Computed values

- amorphous Si3N4 with 4.3 NH2 and 4.3 NH per nm², carrying the product of Mo(cht)(CO)3 → Mo(cht)(CO)2* + CO, reaction Mo(cht)(CO)2* + H2 → Mo(cht)(CO)(H2)* + CO, 1.16 nm² cell: r2SCAN+rVV10 (remark: not checked against measurements; its edge-sharing tetrahedra may be unusually reactive; one patch of a glass that a learned potential made; the slab has a lower form) energy barrier with respect to the adsorbed state 2.00 eV, ΔE‡ relative to the separated reactants 1.92 eV, reaction energy from the separated reactants to the adsorbed products 1.30 eV, ΔE_rxn (separated reactants → separated products) 1.48 eV, desorption energy of the gaseous by-product 0.18 eV
- amorphous HfO2 with 6.7 OH per nm², tricarbonyl(trimethylenemethane)ruthenium adsorbed on a full inhibitor layer of butylphosphonic acid (bound by BuPO3H2 + OH* → PC4H10O3* + H2O; 3.3 per nm²), 1.19 nm² cell: ωB97M-V//r2SCAN+rVV10 (remark: not checked against measurements; one patch of a glass that a learned potential made) non-dissociative adsorption energy (negative if bound) -0.64 eV
- gas-phase dissociative ionization e⁻ + GeCl3(NEt2) → GeCl3⁺ + NEt2 + 2 e⁻: r2SCAN-D4//ωB97X-D3(BJ) (remark: not checked against measurements) 0 K thermochemical threshold energy 11.31 eV
- thermal ALD of Ir on Ir(111) from Ir(Me-amd)(CO)2, then NH3, then H2, doses: 10 Pa for 2 s then 100 Pa for 10 s then 100 Pa for 10 s, with 5 s purges, Me-amd: N,N'-dimethylacetamidinate: a mean-field microkinetic model on rev-vdW-DF2 (worse than guessing on published processes) (remark: this model missed its lab check; the model has no sink for the precursor's carbon, so any that stays limits growth; by-products leave only because the model's crowding weakens their binding; self-limited growth; growth that counts as self-limited may still rise with the dose) net Ir deposition per ALD cycle at 300 °C 20 atoms/nm²
- clean (111) surface of copper, reaction Hf(MeCp)2Me(OMe) → Hf(MeCp)2(OMe)* + Me* (Hf(MeCp)2Me(OMe) = methoxo(methyl)bis(methylcyclopentadienyl)hafnium) at a full inhibitor layer of 3-hexyne (bound by hexyne → C6H9* + ½ H2; 2.7 per nm²), 1.48 nm² cell: optB88-vdW//r2SCAN+rVV10 (remark: not checked against measurements; an unconfirmed saddle; the inhibitors move aside, over an unknown barrier) ΔE‡ relative to the separated reactants 1.80 eV, energy barrier with respect to the adsorbed state 2.71 eV, ΔE_TS, inhibited minus uninhibited surface, each at its best site 2.21 eV
- 4H-SiC (P6₃mc, #186), selenium dopant on a carbon site, in its lowest form at each charge: HSE06 (remark: not checked against measurements) (+/0) charge transition level above the VBM 2.70 eV, pressure coefficient of the (+1/0) transition level relative to the valence band maximum 5 meV/GPa, d[E_C − ε(+1/0)]/dP -3 meV/GPa
- antiperovskite Ti3InC (Pm-3m), r2SCAN structure: r2SCAN + spin-orbit coupling + Boltzmann transport with a constant mean free path (remark: not checked against measurements) orbital MR (B ⊥ I, Bλ = 100 T nm, three-axis average) 0.23 %, orbital MR (B ⊥ I, Bλ = 1000 T nm, three-axis average) 16 %, longitudinal orbital MR (three-axis average, field × mean free path = 100 T nm) 0.020 %, longitudinal orbital MR (three-axis average, field × mean free path = 1000 T nm) 0.81 %
- gaseous HfH(vinyl)3, name: hydridotrivinylhafnium: ωB97M-V//ωB97X-D3(BJ) Hf 5d weight in the excess-electron MO of the rearranged anion 58 %, C 2p weight in the excess-electron MO of the rearranged anion 36 %, attached-electron orbital fraction outside the space of occupied free-atom shells at the rearranged anion geometry 5 %, r_rms of the excess-electron orbital (rearranged anion) 2.4 Å
- Pca2₁ HfO₂ with 6.25% Al on cation sites, compensated by vacancies on 1.56% of O sites, clamped to the polar phase's (111) plane at +1% biaxial strain, in its own lowest orientation, one quasi-random Hf30Al2O63 cell: LDA (remark: not checked against measurements) energy referenced to the polar Pca21 film 0.0 meV per formula unit
- (101) surface of α-cristobalite SiO₂ with a single-silanol density of 4.9 nm⁻², etch step (*O)3SiH + H2O(g) → (*O)3Si(OH) + H2(g) (H2O replacing H), 1.63 nm² cell: RPBE//r2SCAN+rVV10 (remark: r2SCAN+rVV10 missed its lab check on barriers) reaction barrier measured from the adsorbed initial state 2.03 eV, saddle-point energy relative to the separated-reactant asymptote 1.64 eV, reverse barrier height measured from the adsorbed product state 2.42 eV
- bixbyite In₂O₃ (Ia3̄, #206), nitrogen dopant on an oxygen site next to a vacancy on the indium sublattice, in its lowest form at each charge: HSE06 (remark: its two charges lie on unlike sites or axes; not checked against measurements) Fermi level above E_V at which the stable charge state changes between +4 and +2, for a hydrostatic volume change of -1.5% 0.922 eV, Fermi level above E_V at which the stable charge state changes between +4 and +2, for a hydrostatic volume change of +1.5% 1.061 eV, E_v-referenced +4/+2 charge-state transition energy at -2% biaxial strain in the (001) plane, most favourable orientation 0.917 eV, E_v-referenced +4/+2 charge-state transition energy at +2% biaxial strain in the (001) plane, most favourable orientation 1.085 eV, defect level E(+4/+2) − E_v in the most stable orientation, uniaxially stressed along [110] to -1% strain 0.989 eV, defect level E(+4/+2) − E_v in the most stable orientation, uniaxially stressed along [110] to +1% strain 1.024 eV
- Cu at the coincidence interface of Rh(111) with β-Si3N4(0001), one solute atom per 1.56 nm², matched at 25:3 surface cells, rotated by 30°, Si3N4 strained by 2% and 2%: r2SCAN (remark: not checked against measurements; an idealized interface, with no sites tried inside the Si3N4) min E_seg vs. substitutional solute in bulk Rh (E_seg < 0: segregation favored) -0.51 eV
- amorphous In-Ga-Zn oxide (In:Ga:Zn = 4:1:1), O atom (bonded to 3 In and 1 Zn; 2.80 Å from the defect) at an O vacancy holding one H (charge +1; as H on metal; the missing O was bonded to 2 In, 1 Ga and 1 Zn; nearest metals In at 2.1 Å, Ga at 2.1 Å, In at 2.2 Å, Zn at 2.4 Å and Zn at 3.4 Å): LAK on r2SCAN geometries (remark: such values missed their lab check; a learned potential made the glass) C_Q(¹⁷O) -3.50 MHz
- nitrided SiO₂/4H-SiC (polar faces), added O atom (bonded to 1 C at 1.37 Å and 1 Si at 1.58 Å with an angle of 143°; 0.5 Å into the 4H-SiC from the interface at the C face (000-1) of 4H-SiC) at interstitial O (charge 0; 0.5 Å into the 4H-SiC from the interface at the C face (000-1) of 4H-SiC) in a stack: HSE06 ΔSCF (remark: atoms' shifts narrowly missed their lab check; one small model of the interface; a lower structure may be missing; includes this model's interface dipole) core-level shift (CLS) of O 1s from its mean binding energy inside the pristine (defect-free) amorphous SiO₂ -0.31 eV
- Ru in place of one Si atom 4.5 Å below the Mo/Si-terminated tetragonal MoSi2(110) surface: rev-vdW-DF2 vertical position of Ru above the clean surface's outermost atoms -4.48 Å, off-site displacement of Ru 0.17 Å, nearest-neighbor Ru–Mo distance 2.51 Å, nearest-neighbor Ru–Si distance 2.54 Å, Bader charge on Ru -0.48 e, maximum host-atom displacement 0.07 Å
- cleavage of the Ge-O bond in the Ge model cluster GeH(GeH₃)₂-OH by aqueous HF, 3 further explicit waters, etchant at 1 mol/L, associative path: r2SCAN-D4/SMD//B3LYP-D4 (remark: this method missed its lab check) Gibbs energy of activation at 25 °C taken as the largest increase from the reactants or any preceding minimum 54.7 kJ mol⁻¹, log10 of the pseudo-first-order Eyring rate constant per bond in s⁻¹ at 25 °C and 1 mol/L etchant 3.2
- zirconium silicide (ZrSi) (Cmcm, #63), Si_Zr–V_Zr defect complex: r2SCAN (remark: not checked against measurements; a lower path may exist) activation volume for migration along the a axis 2.6 Å^3, Vineyard attempt frequency along a 18 THz, absolute value of the saddle-point imaginary phonon frequency for diffusion along a 3.2 THz
- cyclo[CCCHCHCH] adsorbed on Sc/Si-terminated ScSi(010) (axes c < a < b): rev-vdW-DF2 Bader net charge Q_ads -2.03 e, Δφ on adsorption at 1.16 nm² per adsorbate 0.25 eV, wavenumber of the stiffest harmonic adsorbate mode 3092 cm⁻¹
- Si(100)-2×1 surface saturated with H–Si–Si–NH₂ dimers, all oriented the same way within a row, Al atom (bonded to 2 C and Cl, and to N of the surface) of intact adsorbed AlMe2Cl, coverage 0.85 per nm²: r2SCAN+rVV10 internuclear distance of the aluminum-carbon bond 1.96 Å, internuclear distance of the aluminum-chlorine bond 2.19 Å, bond length between adsorbate Al and surface N 2.01 Å, height along the surface normal, measured from the adsorbate-free slab's topmost heavy atom 1.7 Å
- Cu segregant at the N-terminated Mo(110)/TiN(111) coincidence interface, one solute atom per 0.98 nm², matched at 14:13 surface cells, rotated by 0.8°, TiN strained by 0.2% and -2.7%: PBEsol (remark: the same calculation in r2SCAN missed its lab check; an idealized interface, with no sites tried inside the TiN; the fracture surfaces are metastable) change in Griffith work of interfacial separation per solute atom (Rice-Wang, negative if embrittling), solute on the TiN fracture surface -1.15 eV
- wurtzite GaN co-doped with Sr (4.17% of cation sites) and Sn (4.17% of cation sites), stress-free, one quasi-random Ga44Sr2Sn2N48 cell: r2SCAN+rVV10 (remark: not checked against measurements) longitudinal wave velocity along the c axis at constant electric displacement 7.69 km s⁻¹
- transition state for gas-phase abstraction from NbF₅ by atomic hydrogen to give NbF₄ and HF, doublet path: ωB97X-D3(BJ) unsigned imaginary frequency ν_i 707 cm⁻¹, length of the extra niobium-hydrogen bond connecting the two reaction partners 1.94 Å, Nb-H Mayer bond order (extra bond between the reactants) 0.51, overall charge on the first reactant's atoms by Hirshfeld (stockholder) partitioning -0.08 e, N_α − N_β on the first reactant fragment 0.64
- the gas-phase dissociative ionization e⁻ + SiCl3(dmae) → SiCl2(dmae)⁺ + Cl + 2 e⁻, dmae: 2-dimethylaminoethoxo: B2GP-PLYP-D3(BJ)//ωB97X-D3(BJ) (remark: not checked against measurements) 0 K thermochemical threshold energy 9.20 eV
- nitrogen substituting for oxygen in amorphous indium gallium zinc oxide (In:Ga:Zn = 1:2:1), at an O site originally bonded to Ga at 1.88 Å, Zn at 2.03 Å, Zn at 2.12 Å, In at 2.32 Å: r2SCAN (remark: a learned potential made the glass; not checked against measurements, and a related check on crystals missed; the RPA puts such levels lower in energy; one site in one model) (+/-) charge transition level below the CBM 1.22 eV
- amorphous InGaZnO_x (In/Ga/Zn molar ratio 3/1/2), O atom (bonded to 1 In and 3 Zn at 1.94 to 2.08 Å), defect-free, quenched sample 2: HSE06 on r2SCAN geometries (remark: such values missed their lab check; a learned potential made the glass) C_Q(¹⁷O) 3.07 MHz
- clean (110) surface of molybdenum, reaction Ru(tmm)(CO)3 → Ru(tmm)(CO)2* + CO* (Ru(tmm)(CO)3 = tricarbonyl(trimethylenemethane)ruthenium) at a full inhibitor layer of acetylacetone (enol) (bound by Hacac → C5H7O2* + ½ H2; 3.3 per nm²), less one molecule per cell,, 1.54 nm² cell, gas at 10 Pa: transition-state theory on optB88-vdW//r2SCAN+rVV10 (remark: not checked against measurements; from a constrained structure, not a true saddle; the product can fall back, so it assumes a further step that takes 1 s; the top may be a constrained point on the way into the layer; with estimated vibrations) common logarithm of the net per-site reaction rate in s⁻¹ at 150 °C, competition from other reactions ignored -3.8, common logarithm of the net per-site reaction rate in s⁻¹ at 250 °C, competition from other reactions ignored -5.3, common logarithm of the net per-site reaction rate in s⁻¹ at 350 °C, competition from other reactions ignored -6.9
- an O vacancy near the interface of amorphous Al2O3 on β-Ga2O3(-201), 0.8 Å into the β-Ga2O3 from interface 2, at a site bonded to 3 Ga: TASK (remark: one site in one model; includes a wider rearrangement of the stack; the same calculation in HSE06 missed its lab check) (+2/0) charge transition level above the VBM of β-Ga₂O₃ 2.37 eV
- monoclinic ZrO₂ (1̄11) surface without adsorbates, etch step PF3(g) → F (on 1 Zr) + PF2 (on 1 O and 2 Zr) (PF3 breaking its P-F bond), 1.33 nm² cell: r2SCAN+rVV10 (remark: the saddle covers only a later part of the step) fluorine–phosphorus separation in the transition state for the bond that breaks 2.20 Å
- gas-phase ion-pair formation e⁻ + AlH2(vinyl) → AlH2⁺ + C2H3⁻ + e⁻: PBE0-D3(BJ)//ωB97X-D3(BJ) (remark: not checked against measurements) 0 K thermochemical threshold energy 10.41 eV
- the reaction Zn(C2H5)* + H* → Zn* + C2H6* on Ni(111): rev-vdW-DF2 d_TS(Zn-C), breaking bond 2.17 Å, C-H bond length in the transition state (forming bond) 1.67 Å, rigid-slab imaginary frequency at the first-order saddle point, given as a positive number 1003 cm⁻¹, net Bader charge of the adsorbate at the transition state 0.32 e, ZPE difference between transition state and initial state -0.08 eV
- amorphous InGaZnO_x (In/Ga/Zn molar ratio 2/1/1), O atom (neighbours Ga at 1.89 Å (which has 4 O), In at 2.11 Å (6 O), Zn at 2.14 Å (4 O), In at 2.25 Å (6 O); 3.95 Å from the defect) at an O vacancy (charge +2; the missing O was bonded to 2 In, 1 Ga and 1 Zn; nearest metals Zn at 2.2 Å, Ga at 2.4 Å, In at 2.4 Å, In at 2.6 Å and Zn at 3.5 Å): HSE06 ΔSCF on r2SCAN geometries (remark: not checked against measurements; a learned potential made the glass; without the cell's charged background, about 0.2 eV higher per unit of positive charge) O 1s core-level binding energy shift relative to the O average in the defect-free film 0.44 eV
- indium gallium zinc oxide (InGaZnO₄) (P2/m, #10), aluminum dopant on a gallium site next to a silicon dopant on a gallium site, Ga and Zn ordered in rows, charge +1, C1 but nearly Cs symmetry, atom: the defect's Si, with 4 O as neighbours: r2SCAN maximum eigenvalue of the atom's 3×3 on-site Hessian block (all other atoms frozen) 45.0 eV/Å², middle eigenvalue of the on-site force-constant matrix with all other atoms held fixed 41.6 eV/Å², minimum principal value of the onsite force-constant tensor Φ_ii (all other atoms clamped) 30.7 eV/Å²